Crystal & Theory & Remark & Nearest-neighbour distance to W at the foot of the step [Å] & Adatom Bader charge at the step's foot [e] & Absolute value of the Hirshfeld magnetic moment at the step's foot [μ_B] \\
\hline
lone Pt adatom at a step of W(110) whose edge runs along a close-packed row & r2SCAN+rVV10 & the slab's magnetism may be an artefact & 2.53 & -0.94 & 0.01 \\